DFT results

| formula | symmetry | theory | net spin moment [μ_B/atom] |
|---|---|---|---|
| ScPtCo<sub>4</sub> | F-43m | r²SCAN+rVV10 | 1.15 |